{"compound": "Ca3Cu5Ga6", "space_group": "Pmmn", "method": "r²SCAN", "states at the Fermi level [per eV per atom]": 0.36}
{"compound": "Al4ScSr", "space_group": "F-43m", "method": "r²SCAN", "states at the Fermi level [per eV per atom]": 0.51}
{"compound": "Au5PtMg6", "space_group": "Immm", "method": "r²SCAN", "states at the Fermi level [per eV per atom]": 0.28}
{"compound": "Pt4ZrMg3", "space_group": "Pmma", "method": "r²SCAN", "states at the Fermi level [per eV per atom]": 0.26}
{"compound": "Na4Mn3CrSe8", "space_group": "R-3m", "method": "r²SCAN", "states at the Fermi level [per eV per atom]": 0.32}
{"compound": "UEu2F8", "space_group": "I4/mmm", "method": "r2SCAN+U", "states at the Fermi level [per eV per atom]": 1.34}
{"compound": "AlY2LaC", "space_group": "P4/mmm", "method": "r²SCAN", "states at the Fermi level [per eV per atom]": 0.29}
{"compound": "Ga3Pd4ScCa2", "space_group": "P-4m2", "method": "r²SCAN", "states at the Fermi level [per eV per atom]": 0.53}
{"compound": "Ni4CaSrSi2", "space_group": "P-6m2", "method": "r²SCAN", "states at the Fermi level [per eV per atom]": 0.56}
{"compound": "Sc4InC2S", "space_group": "P-6m2", "method": "r²SCAN", "states at the Fermi level [per eV per atom]": 0.18}
{"compound": "Pt3ThSi", "space_group": "I4mm", "method": "r²SCAN", "states at the Fermi level [per eV per atom]": 0.36}
{"compound": "Ru2Mg2Si", "space_group": "P4/mbm", "method": "r²SCAN", "states at the Fermi level [per eV per atom]": 0.57}